| Crystal | Space group | System | Theory | Remark | Isotropic ²⁷Al HFCC [MHz] | Axial hyperfine coupling constant b of ²⁷Al with A∥ = a + 2b [MHz] |
|---|---|---|---|---|---|---|
| α-Al2O3 | R-3c, No. 167 | Al vacancy defect next to a substitutional N impurity at the O site, charge -3, spin 1/2, about C1 symmetry, nucleus: Al with 6 O at 1.91 to 1.92 Å, part of the defect, 3.71 Å from the atom with the most spin | DD-PBE0 on HSE06 geometries | the isotropic part lacks core polarization | -0.32 | 0.42 |